Simulation summary

crystal, system, method, remark, result
"Ru (0001), bare", "reaction Ru(tmm)(CO)3 → C7H5O3Ru* + H* (by C-H scission; Ru(tmm)(CO)3 = tricarbonyl(trimethylenemethane)ruthenium) at a full inhibitor layer of benzoic acid (bound by PhCOOH → C7H5O2* + ½ H2; 1.9 per nm²), 1.57 nm² supercell", r²SCAN+rVV10, "the inhibitors move aside, over an unknown barrier", QTAIM charge of the reacting Ru atom at the transition state 0.16 e; QTAIM charge of the reacting C atom at the transition state -0.35 e; QTAIM charge of the reacting H atom at the transition state -0.01 e
"amorphous Ta2O5 with 4.7 OH per nm², carrying the product of Ru(PhEt)(Et-chd) → RuC8H12* + C8H10* (and then C8H10 leaves to the gas)", "reaction Ru(Et-chd)* + H2 → Ru(H2)* + Et-chd (with the co-reactant's H-H bond parted), 1.27 nm² cell", r²SCAN+rVV10, one patch of a glass that a learned potential made; the precursor's own reaction is doubtful; the slab has a lower form, QTAIM charge of the reacting Ru atom at the transition state 0.79 e
"RuO2 (110), bare", "reaction Hf(NMe2)4 → C8H23HfN4* + H* (by C-H scission; Hf(NMe2)4 = tetrakis(dimethylamido)hafnium), 1.18 nm² supercell", r²SCAN+rVV10, r2SCAN+rVV10's magnetism here may be an artefact, QTAIM charge of the reacting Ru atom at the transition state 1.65 e; QTAIM charge of the reacting C atom at the transition state 0.59 e; QTAIM charge of the reacting H atom at the transition state -0.12 e
bare Co(0001), "reaction Ru(acac)2(CO)2 → Ru(acac)(CO)2* + acac* (Ru(acac)2(CO)2 = bis(acetylacetonato)dicarbonylruthenium), 1.47 nm² cell", r²SCAN+rVV10, -, QTAIM charge of the reacting Ru atom at the transition state 0.91 e